Q: What does HSE06 on r2SCAN geometries give for an O atom (bonded to 2 In and 2 Ga; 3.36 Å from the defect) at an O vacancy holding one H (charge +1; as H on metal; the missing O was bonded to 1 In and 2 Ga; nearest metals In at 1.6 Å, Ga at 1.9 Å, Ga at 3.2 Å, In at 3.2 Å and Ga at 3.3 Å) in amorphous In-Ga oxide (In:Ga = 2:1) (remark: such values missed their lab check; a learned potential made the glass; includes a lasting rearrangement of the glass)?
A: The quadrupole coupling C_Q of ¹⁷O is 1.96 MHz.

Task: estimate the LAK on r2SCAN geometries result for an O atom (bonded to 1 Ga and 2 Zn; 3.68 Å from the defect) at an O vacancy with one H 2.9 Å away (charge -1; as H on metal; the missing O was bonded to 4 Zn; the metals nearest to the vacant site are Zn at 1.1 Å, Zn at 1.6 Å, Zn at 2.2 Å, Zn at 3.2 Å and Zn at 3.3 Å) in amorphous phase of In-Ga-Zn-O with 1:1:4 cation stoichiometry (remark: such values missed their lab check; a learned potential made the glass; metals trap two of the electrons, and in HSE06 such forms are almost never as stable as charge +1; includes a lasting rearrangement of the glass).
Answer: quadrupole coupling C_Q of ¹⁷O 4.96 MHz

Task: estimate the r2SCAN with semicore states result for an O atom (bonded to 4 Ga at 1.91 to 2.07 Å) in amorphous In-Ga oxide (In:Ga = 1:5) (defect-free, quenched sample 7) (remark: such values missed their lab check; a learned potential made the glass).
Answer: quadrupole coupling C_Q of ¹⁷O 2.98 MHz

Task: estimate the LAK on r2SCAN geometries result for an O atom (bonded to 2 In and 2 Zn; 3.55 Å from the defect) at an O vacancy (charge 0; the missing O was bonded to 3 In; nearest metals In at 1.7 Å, In at 2.1 Å, In at 3.4 Å, In at 3.6 Å and In at 3.8 Å) in In-Zn-O in the amorphous phase (In:Zn at. ratio 2:1) (remark: such values missed their lab check; a learned potential made the glass; it may ionize in a larger cell; the sign means little, as η is near 1).
Answer: quadrupole coupling C_Q of ¹⁷O 3.29 MHz

Q: What does r2SCAN give for an O atom (bonded to 2 Ga and 1 Zn; to 2 Ga and 2 Zn without the defect; 1.90 Å from the defect) at interstitial H (charge +1; as a hydroxyl; nearest metals Zn at 2.5 Å, Ga at 2.5 Å, Zn at 2.5 Å, Zn at 2.6 Å and Ga at 2.8 Å) in Ga-Zn-O in the amorphous phase (Ga:Zn at. ratio 1:1) (remark: such values missed their lab check; a learned potential made the glass; includes a lasting rearrangement of the glass)?
A: The quadrupole coupling C_Q of ¹⁷O is 5.17 MHz and the field-gradient asymmetry η is 0.66.

Task: estimate the HSE06 on r2SCAN geometries result for an O atom (bonded to 1 Ga and 3 Zn; 2.88 Å from the defect) at an O vacancy holding one H (charge -1; as H on metal; the missing O was bonded to 1 Ga and 2 Zn; nearest metals Zn at 1.5 Å, Ga at 1.6 Å, Zn at 1.9 Å, Ga at 3.2 Å and Zn at 3.2 Å) in Ga-Zn-O in the amorphous phase (Ga:Zn at. ratio 1:2) (remark: such values missed their lab check; a learned potential made the glass; metals trap two of the electrons, and in HSE06 such forms are almost never as stable as charge +1; the sign means little, as η is near 1).
Answer: quadrupole coupling C_Q of ¹⁷O -2.21 MHz

Q: What does HSE06 on r2SCAN geometries give for an O atom (bonded to 3 Ga; 3.70 Å from the defect) at interstitial H (charge +1; as a hydroxyl; nearest metals Ga at 2.3 Å, Ga at 2.5 Å, Zn at 2.6 Å, Ga at 2.6 Å and Zn at 3.1 Å) in Ga-Zn-O in the amorphous phase (Ga:Zn at. ratio 5:1) (remark: such values missed their lab check; a learned potential made the glass)?
A: The quadrupole coupling C_Q of ¹⁷O is 5.88 MHz.

Q: What does HSE06 on r2SCAN geometries give for an O atom (bonded to 1 In and 2 Ga; 2.87 Å from the defect) at an O vacancy holding one H (charge -1; as H on metal; the missing O was bonded to 2 In and 2 Ga; nearest metals Ga at 1.6 Å, Ga at 1.7 Å, In at 2.5 Å, In at 2.9 Å and In at 3.5 Å) in amorphous phase of In-Ga-Zn-O with 3:2:1 cation stoichiometry (remark: such values missed their lab check; a learned potential made the glass; metals trap two of the electrons, and in HSE06 such forms are almost never as stable as charge +1; includes a lasting rearrangement of the glass)?
A: The quadrupole coupling C_Q of ¹⁷O is 4.64 MHz.

Q: What does LAK on r2SCAN geometries give for an O atom (bonded to 4 In at 2.14 to 2.27 Å) in amorphous In-Zn oxide (In:Zn = 5:1) (defect-free, quenched sample 6) (remark: such values missed their lab check; a learned potential made the glass)?
A: The quadrupole coupling C_Q of ¹⁷O is 0.95 MHz.

Task: estimate the LAK on r2SCAN geometries result for an O atom (bonded to 1 Ga and 2 Zn; 3.91 Å from the defect) at interstitial H (charge -1; as a hydroxyl; nearest metals Zn at 2.6 Å, Zn at 2.6 Å, Zn at 2.6 Å, Ga at 2.6 Å and Zn at 2.8 Å) in amorphous phase of In-Ga-Zn-O with 1:3:6 cation stoichiometry (remark: such values missed their lab check; a learned potential made the glass; it may ionize in a larger cell; metals trap two of the electrons, and in HSE06 such forms are almost never as stable as charge +1; includes a lasting rearrangement of the glass).
Answer: quadrupole coupling C_Q of ¹⁷O 4.41 MHz

Q: What does LAK on r2SCAN geometries give for an O atom (bonded to 3 In; 3.72 Å from the defect) at an O vacancy (charge +2; the missing O was bonded to 2 In and 2 Ga; nearest metals Ga at 2.2 Å, Ga at 2.3 Å, In at 2.3 Å, In at 2.4 Å and Ga at 3.6 Å) in In-Ga-O in the amorphous phase (In:Ga at. ratio 3:1) (remark: such values missed their lab check; a learned potential made the glass)?
A: The quadrupole coupling C_Q of ¹⁷O is 5.23 MHz.

Q: What does HSE06 on r2SCAN geometries give for an O atom (bonded to 3 Ga; 3.71 Å from the defect) at interstitial H (charge -1; as a hydroxyl; nearest metals Ga at 2.4 Å, Zn at 2.5 Å, Zn at 2.7 Å, Ga at 3.2 Å and Ga at 3.2 Å) in Ga-Zn-O in the amorphous phase (Ga:Zn at. ratio 2:1) (remark: such values missed their lab check; a learned potential made the glass; metals trap two of the electrons)?
A: The quadrupole coupling C_Q of ¹⁷O is 5.17 MHz.

Q: What does r2SCAN give for an O atom (bonded to 2 In, 1 Ga and 1 Zn; 2.68 Å from the defect) at an O vacancy (charge 0; the missing O was bonded to 1 In and 2 Ga; nearest metals In at 1.2 Å, Ga at 1.6 Å, Ga at 3.2 Å, Ga at 3.3 Å and Ga at 3.4 Å) in amorphous In-Ga-Zn oxide (In:Ga:Zn = 1:4:1) (remark: such values missed their lab check; a learned potential made the glass; includes a lasting rearrangement of the glass)?
A: The quadrupole coupling C_Q of ¹⁷O is -2.82 MHz and the field-gradient asymmetry η is 0.72.

Task: estimate the HSE06 on r2SCAN geometries result for an O atom (bonded to 1 In, 1 Ga and 1 Zn; 3.60 Å from the defect) at interstitial H (charge +1; as a hydroxyl; nearest metals Ga at 2.4 Å, Ga at 2.5 Å, In at 2.6 Å, Ga at 2.7 Å and In at 3.0 Å) in amorphous phase of In-Ga-Zn-O with 1:2:1 cation stoichiometry (remark: such values missed their lab check; a learned potential made the glass).
Answer: quadrupole coupling C_Q of ¹⁷O 5.61 MHz

Q: What does LAK on r2SCAN geometries give for an O atom (bonded to 3 In and 1 Zn; 3.85 Å from the defect) at an O vacancy holding one H (charge -1; as H on metal; the missing O was bonded to 4 In; nearest metals In at 2.0 Å, In at 2.0 Å, In at 2.5 Å, In at 2.5 Å and Zn at 3.4 Å) in amorphous phase of In-Ga-Zn-O with 10:1:1 cation stoichiometry (remark: such values missed their lab check; a learned potential made the glass; it may ionize in a larger cell; metals trap two of the electrons, and in HSE06 such forms are almost never as stable as charge +1)?
A: The quadrupole coupling C_Q of ¹⁷O is 2.08 MHz.

Task: estimate the LAK on r2SCAN geometries result for an O atom (neighbours Zn at 1.90 Å (which has 4 O), Zn at 2.02 Å (4 O), Zn at 2.04 Å (4 O), In at 2.07 Å (5 O); 2.38 Å from the defect) at an O vacancy (charge +2; the missing O was bonded to 2 In and 2 Zn; nearest metals Zn at 2.3 Å, Zn at 2.4 Å, In at 2.5 Å, In at 2.6 Å and Zn at 2.9 Å) in amorphous In-Zn oxide (In:Zn = 1:3) (remark: such values missed their lab check; a learned potential made the glass).
Answer: quadrupole coupling C_Q of ¹⁷O -1.91 MHz and field-gradient asymmetry η 0.51

Q: What does HSE06 on r2SCAN geometries give for an O atom (bonded to 1 In and 3 Zn; 3.64 Å from the defect) at interstitial H (charge -1; as a hydroxyl; nearest metals Zn at 2.3 Å, In at 2.4 Å, Zn at 2.5 Å, Zn at 2.6 Å and In at 3.1 Å) in In-Zn-O in the amorphous phase (In:Zn at. ratio 1:2) (remark: such values missed their lab check; a learned potential made the glass; it may ionize in a larger cell; metals trap two of the electrons, and in HSE06 such forms are almost never as stable as charge +1; includes a lasting rearrangement of the glass)?
A: The quadrupole coupling C_Q of ¹⁷O is -1.50 MHz.

Task: estimate the r2SCAN result for an O atom (bonded to 2 In and 2 Zn; 3.06 Å from the defect) at an O vacancy (charge +2; the missing O was bonded to 2 In and 1 Zn; nearest metals Zn at 2.2 Å, In at 2.6 Å, In at 2.6 Å, Zn at 2.9 Å and In at 3.1 Å) in amorphous phase of In-Ga-Zn-O with 3:1:2 cation stoichiometry (remark: such values missed their lab check; a learned potential made the glass).
Answer: quadrupole coupling C_Q of ¹⁷O -2.05 MHz and field-gradient asymmetry η 0.74

Task: estimate the r2SCAN result for an O atom (bonded to 1 In and 2 Ga; 3.61 Å from the defect) at interstitial H (charge -1; as H on metal; nearest metals In at 1.9 Å, In at 2.0 Å, Ga at 3.2 Å, Ga at 3.2 Å and In at 3.5 Å) in In-Ga-O in the amorphous phase (In:Ga at. ratio 1:2) (remark: such values missed their lab check; a learned potential made the glass; usually not the lowest form at this charge; includes a lasting rearrangement of the glass).
Answer: quadrupole coupling C_Q of ¹⁷O 5.37 MHz and field-gradient asymmetry η 0.35

Q: What does r2SCAN give for an O atom (bonded to 3 In; 3.57 Å from the defect) at an O vacancy (charge 0; the missing O was bonded to 2 In and 1 Ga; nearest metals Ga at 1.5 Å, In at 1.7 Å, In at 2.5 Å, Ga at 2.8 Å and Zn at 3.1 Å) in amorphous phase of In-Ga-Zn-O with 2:3:1 cation stoichiometry (remark: such values missed their lab check; a learned potential made the glass)?
A: The quadrupole coupling C_Q of ¹⁷O is 5.97 MHz and the field-gradient asymmetry η is 0.21.

Task: estimate the HSE06 on r2SCAN geometries result for an O atom (bonded to 2 In, 1 Ga and 1 Zn; 3.05 Å from the defect) at an O vacancy (charge +2; the missing O was bonded to 4 In; nearest metals In at 2.0 Å, In at 2.6 Å, In at 2.6 Å, In at 2.7 Å and In at 3.6 Å) in amorphous phase of In-Ga-Zn-O with 4:1:1 cation stoichiometry (remark: such values missed their lab check; a learned potential made the glass; includes a lasting rearrangement of the glass).
Answer: quadrupole coupling C_Q of ¹⁷O 3.06 MHz

Task: estimate the LAK on r2SCAN geometries result for an O atom (bonded to 2 In and 1 Ga; 2.94 Å from the defect) at an O vacancy (charge +2; the missing O was bonded to 3 In; nearest metals In at 2.1 Å, In at 2.3 Å, In at 2.4 Å, In at 3.0 Å and In at 3.2 Å) in amorphous In-Ga-Zn oxide (In:Ga:Zn = 5:1:6) (remark: such values missed their lab check; a learned potential made the glass).
Answer: quadrupole coupling C_Q of ¹⁷O 4.59 MHz

Q: What does r2SCAN give for an O atom (bonded to 1 Ga and 3 Zn; 2.85 Å from the defect) at interstitial H (charge -1; as H on metal; nearest metals Zn at 1.6 Å, Ga at 2.6 Å, Zn at 2.7 Å, Zn at 3.0 Å and Ga at 3.0 Å) in Ga-Zn-O in the amorphous phase (Ga:Zn at. ratio 1:5) (remark: such values missed their lab check; a learned potential made the glass; usually not the lowest form at this charge; includes a lasting rearrangement of the glass)?
A: The quadrupole coupling C_Q of ¹⁷O is 2.93 MHz and the field-gradient asymmetry η is 0.42.

Task: estimate the HSE06 on r2SCAN geometries result for an O atom (bonded to 1 In and 2 Ga; 3.71 Å from the defect) at interstitial H (charge +1; as a hydroxyl; nearest metals Ga at 2.3 Å, Ga at 2.4 Å, Ga at 2.7 Å, Ga at 2.8 Å and In at 2.9 Å) in In-Ga-O in the amorphous phase (In:Ga at. ratio 1:1) (remark: such values missed their lab check; a learned potential made the glass).
Answer: quadrupole coupling C_Q of ¹⁷O 6.13 MHz